First-principles data

## trigonal CaMg5As4 (P-3m1), (10-10) plane strained biaxially by -1.5%
HSE12 results
remark: without LO-TO splitting
maximum zone-center phonon frequency (no LO-TO splitting): 299 1/cm

## orthorhombic Bi2SiO5 (Cmc21), under uniaxial strain of -3% in the [100] direction
DFT-PBEsol results
energy relative to the unstrained structure: 3.736 meV atom⁻¹
axial stress under uniaxial loading (tensile positive): -2.814 GPa

## tetragonal W2SO5 (P4mm)
PBE0 results
remark: without LO-TO splitting
maximum zone-center phonon frequency (no LO-TO splitting): 1089 1/cm

## CuBiOTe (P4/nmm), +1.5% uniaxial strain along [100], other dimensions held
DFT (r2SCAN) results
lowest ω_opt(Γ) (< 0 if imaginary): 12.80 1/cm

## orthorhombic Sr2MgGa7 (C222)
DFT (r2SCAN) results
volumetric mass density: 5.337 g/cc
average nearest-neighbor distance: 2.738 Å
unit-cell parameter a: 6.232 Å
unit-cell parameter b: 11.02 Å
lattice constant c: 6.231 Å
average bond length from Ga to its 4 closest atoms: 2.632 Å

## tetragonal LaRu2SiAs (I4mm)
BLYP results
calculated electronic band gap: 0.00 eV

## trigonal VTe2 (P-3m1), [1-100]–[0001] shear strain: +2.4%
rVV10 results
net spin moment: 0.39 Bohr magnetons per atom

## Fe2NiGa inverse Heusler alloy, lattice fixed to that of Fe2NiSi
DFT (r2SCAN) results
remark: without LO-TO splitting
maximum zone-center phonon frequency (no LO-TO splitting): 300 1/cm

## monoclinic PdSe2 (P21/c), (001)-plane biaxial strain: +2%, cell clamped out of plane
optB88-vdW results
lowest ω_opt(Γ) (< 0 if imaginary): 59.68 1/cm

## tetragonal Ag2ZnZrTe4 (I-4)
rev-vdW-DF2 results
remark: doubtful: it includes the strain energy of another functional's geometry
E_form: -0.30 eV atom⁻¹

## trigonal In2Bi2Se5 (P-3m1), (0001) plane strained biaxially by -4.5%
r2SCAN+D3(BJ) results
energy relative to the unstrained structure: 28.14 meV atom⁻¹
⟨σ∥⟩ (tension positive): -3.870 GPa

## rhombohedral Zn2Pb2SnS5 (R3m)
PET-OMat-S+D3(BJ) (machine-learned potential) results
average volume per atom: 21.4 Å3/atom

## orthorhombic RuGa2 (Fddd), (100) plane strained biaxially by +1%
hybrid DFT (HSE06) results
calculated smallest direct gap: 1.471 eV
energy relative to the unstrained structure: 3.302 meV atom⁻¹
⟨σ∥⟩ (tension positive): 3.728 GPa

## rhombohedral BaSrAuGa (R3m)
DFT (r2SCAN) results
ρ0λ within the basal plane: 38.06 10⁻¹⁶ Ω m²

## monoclinic YK2BiSeS3 (Pm)
DFT-PBEsol results
effective mass of electrons: 0.39 m0

## tetragonal HfNb2Mo (P4/mmm), [001]–[100] shear strain: +4.5%
hybrid DFT (HSE06) results
remark: without LO-TO splitting
maximum zone-center phonon frequency (no LO-TO splitting): 227 1/cm

## NbWTiO9 (P3m1)
DFT (r2SCAN) results
near-EF spin polarization: -81.60 %

## orthorhombic SrCu3O4 (Cmmm)
WC results
net spin moment: 0.00 Bohr magnetons per atom

## rhombohedral Ba2LaNbO6 (R-3), (0001)-plane biaxial strain: +1.6%, cell clamped out of plane
GAM results
calculated electronic band gap: 3.18 eV

## orthorhombic Al4NP2As (Pmm2), under uniaxial strain of +0.5% in the [001] direction
DFT (r2SCAN) results
unit-cell parameter a: 3.724 Å
unit-cell parameter b: 3.726 Å
lattice constant c: 10.34 Å
volumetric mass density: 2.995 g/cc
average nearest-neighbor distance: 2.234 Å
shortest As nearest-neighbour distance: 2.390 Å

## hexagonal ZrNi2Zn3 (P6/mmm)
DFT (r2SCAN) results
E_form: -0.36 eV atom⁻¹

## trigonal Sn3SeS5 (P3m1), (0001) plane strained biaxially by +0.75%
evGW0@r2SCAN results
calculated electronic band gap: 1.93 eV

## monoclinic ordered Si0.5Ge0.125Sn0.375 (Cm), under uniaxial strain of -3% in the [100] direction
DFT-PBEsol results
remark: without LO-TO splitting
maximum zone-center phonon frequency (no LO-TO splitting): 424 1/cm

## cubic CoZn (Pm-3m)
AM05 results
incompressibility: 204 GPa

## rhombohedral ordered Hf1.5Zr0.5Mo3Cr (R3m)
hybrid DFT (HSE06) results
E_form: 0.08 eV atom⁻¹

## rhombohedral Na2SrGeCl6 (R3), lattice fixed to that of Ag2SrGeCl6
DFT (r2SCAN) results
low-frequency dielectric constant: 12.6

## orthorhombic AuCuGaAl (Cmme), lattice fixed to that of IrCuGaAl
DFT-PBEsol results
calculated electronic band gap: 0.00 eV

## orthorhombic Ag2MgGeS2Te2 (Fmm2)
DFT-PBEsol results
lowest ω_opt(Γ) (< 0 if imaginary): 30.89 1/cm

## orthorhombic LaAg2Au2In (Imm2)
DFT-PBEsol results
incompressibility: 104 GPa

## LaAuSO2 (P21), -2.4% biaxial strain in the (001) plane
evGW0@r2SCAN results
calculated electronic band gap: 3.06 eV

## monoclinic ordered La3PSe1.5S0.5 (C2)
r2SCAN+D4+SOC results
remark: doubtful: it includes the strain energy of another functional's geometry
E_form: -2.22 eV atom⁻¹

## Hf2S (P63/mmc), -1.5% biaxial strain in the (0001) plane
DFT (r2SCAN) results
energy relative to the unstrained structure: 6.985 meV atom⁻¹
⟨σ∥⟩ (tension positive): -3.754 GPa